{"compound": "iron ruthenium germanide (Fe2RuGe7)", "space_group": "I4/mmm, tetragonal", "method": "r2SCAN", "magnetic moment [μ_B/atom]": 0.00}
{"compound": "manganese vanadium oxide (Mn2V3O8)", "space_group": "P63, hexagonal", "method": "r²SCAN+U", "cell volume per atom [Å³/atom]": 11.1}
{"compound": "cobalt iron germanide (Co2FeGe)", "space_group": "Cmcm, orthorhombic", "method": "r2SCAN", "B0 [GPa]": 199}
{"compound": "CrScSr2AsO3", "space_group": "P4/nmm, tetragonal", "method": "r2SCAN", "D_calc [g/cm³]": 4.92, "energy relative to competing phases [meV/atom]": -6, "cohesive energy (E_coh) [eV/atom]": 5.40, "density of states at the Fermi energy [per eV per atom]": 0.23}
{"compound": "calcium iridium oxide (CaIr2O5)", "space_group": "Pm, monoclinic", "method": "r2SCAN", "heat of formation [eV/atom]": -1.47}
{"compound": "Fe-Co compound Fe3Co", "space_group": "R-3m, rhombohedral", "expt.": "Fe3Co (phase not stated): saturation magnetisation 2.504 T (298 K)", "method": "r2SCAN", "largest local moment [μB]": 2.80, "saturation magnetization [T]": 2.49, "magnitude of the spin polarization at the Fermi level [%]": 20, "FM stabilisation energy against the most favourable competing order [meV per magnetic atom]": 219}
{"compound": "Ti-Tl compound TiTl2", "space_group": "R-3m, rhombohedral", "method": "optB86b-vdW", "magnetic moment [μ_B/atom]": 0.00}
{"compound": "Co6Ni4Pd3Cu11", "space_group": "P2/m", "method": "r2SCAN", "cell volume per atom [Å³/atom]": 11.6}